Compound; Space group; Method; Volume [Å³ per atom]
Sr3Cu2Mg2P4; P-3m1; hybrid DFT (HSE06); 21.9